{"formula": "amorphous Ga-Zn oxide (Ga:Zn = 2:1)", "case": "O atom (bonded to 1 Ga and 2 Zn; 3.32 Å from the defect) at an O vacancy (charge +2; the missing O was bonded to 3 Ga; nearest metals Ga at 2.1 Å, Ga at 2.1 Å, Ga at 2.6 Å, Ga at 2.8 Å and Zn at 2.9 Å)", "xc": "r2SCAN meta-GGA", "remark": "such values missed their lab check; a learned potential made the glass", "¹⁷O C_Q [MHz]": 3.52, "η (EFG)": 0.33}